Compound & Case & Method & Remark & Activation energy for Ge self-interstitial migration along [1-10] [eV] \\
\hline
Ge self-diffusion along the Σ9 (221)[1-10] symmetric tilt grain boundary in diamond-cubic Ge & charge 0 & DFT-r2SCAN & not checked against measurements; a filled level lies in the conduction band, so the defect's own charge may not be the cell's & 0.47 \\